Simulation summary

crystal; case; method; remark; result
a-In-Ga-O (cation ratio In:Ga = 1:5); In atom (bonded to 5 O at 2.07 to 2.16 Å), non-defective cell, melt-quench realization 8; r2SCAN meta-GGA; "such values missed their lab check, which had only other elements; a learned potential made the glass"; "quadrupole coupling constant C_Q of ¹¹⁵In 202 MHz; asymmetry parameter of the nuclear quadrupole interaction 0.57"
a-In-Zn-O (cation ratio In:Zn = 1:2); "In atom (bonded to 6 O; 3.80 Å from the defect) at interstitial H (charge -1; as H on metal; nearest metals Zn at 1.6 Å, In at 1.9 Å, Zn at 2.1 Å, Zn at 2.6 Å and Zn at 3.2 Å)"; HSE06 on r²SCAN geometries; "such values missed their lab check, which had only other elements; a learned potential made the glass; usually not the lowest form at this charge"; quadrupole coupling constant C_Q of ¹¹⁵In 168 MHz
amorphous 1:1:2 indium-gallium-zinc oxide; "In atom (bonded to 4 O and 1 H; to 4 O without the defect; 2.15 Å from the defect) at an O vacancy with one H 2.2 Å away (charge -1; as H on metal; the missing O was bonded to 2 Ga and 1 Zn; the metals nearest to the vacant site are Ga at 1.6 Å, Zn at 1.7 Å, Ga at 2.7 Å, Zn at 3.1 Å and Zn at 3.2 Å)"; r2SCAN meta-GGA; "such values missed their lab check, which had only other elements; a learned potential made the glass; metals trap two of the electrons, and in HSE06 such forms are almost never as stable as charge +1; includes a lasting rearrangement of the glass; the sign means little, as η is near 1"; "quadrupole coupling constant C_Q of ¹¹⁵In -211 MHz; asymmetry parameter of the nuclear quadrupole interaction 0.96"
a-In-Ga-O (cation ratio In:Ga = 1:1); In atom (bonded to 6 O at 2.08 to 2.30 Å), non-defective cell, melt-quench realization 6; r2SCAN meta-GGA; "such values missed their lab check, which had only other elements; a learned potential made the glass"; "quadrupole coupling constant C_Q of ¹¹⁵In 262 MHz; asymmetry parameter of the nuclear quadrupole interaction 0.64"
amorphous 2:1:3 indium-gallium-zinc oxide; "In atom (bonded to 6 O; 3.15 Å from the defect) (the higher in coupling of 2 such) at interstitial H (charge -1; as a hydroxyl; nearest metals Zn at 2.5 Å, In at 2.7 Å, Zn at 2.7 Å, Zn at 2.8 Å and In at 3.1 Å)"; HSE06 on r²SCAN geometries; "such values missed their lab check, which had only other elements; a learned potential made the glass; metals trap two of the electrons, and in HSE06 such forms are almost never as stable as charge +1; includes a lasting rearrangement of the glass"; quadrupole coupling constant C_Q of ¹¹⁵In 157 MHz
a-In-Zn-O (cation ratio In:Zn = 5:1); "In atom (bonded to 6 O; 2.78 Å from the defect) at interstitial H (charge +1; as a hydroxyl; nearest metals In at 2.5 Å, In at 2.6 Å, In at 2.7 Å, In at 2.8 Å and In at 3.2 Å)"; r2SCAN meta-GGA; "such values missed their lab check, which had only other elements; a learned potential made the glass"; "quadrupole coupling constant C_Q of ¹¹⁵In 133 MHz; asymmetry parameter of the nuclear quadrupole interaction 0.12"
amorphous In-Zn oxide (In:Zn = 2:1); "In atom (with a share of the trapped electrons; neighbours O at 2.13, 2.13, 2.15 and 2.53 Å; nearest metal In at 2.84 Å; 2.26 Å from the defect) at an O vacancy holding one H (charge -1; as H on metal; the missing O was bonded to 4 In; nearest metals In at 2.0 Å, In at 2.2 Å, In at 2.3 Å, In at 2.6 Å and Zn at 3.5 Å)"; HSE06 on r²SCAN geometries; "such values missed their lab check, which had only other elements; a learned potential made the glass; it may ionize in a larger cell; metals trap two of the electrons, and in HSE06 such forms are almost never as stable as charge +1; the sign means little, as η is near 1"; "quadrupole coupling constant C_Q of ¹¹⁵In -193 MHz; asymmetry parameter of the nuclear quadrupole interaction 0.92"
amorphous 1:3:6 indium-gallium-zinc oxide; "In atom (bonded to 6 O; 2.80 Å from the defect) at interstitial H (charge +1; as a hydroxyl; nearest metals Zn at 2.4 Å, Zn at 2.4 Å, Zn at 2.5 Å, In at 2.8 Å and Ga at 2.8 Å)"; r2SCAN meta-GGA; "such values missed their lab check, which had only other elements; a learned potential made the glass; includes a lasting rearrangement of the glass"; "quadrupole coupling constant C_Q of ¹¹⁵In -78 MHz; asymmetry parameter of the nuclear quadrupole interaction 0.88"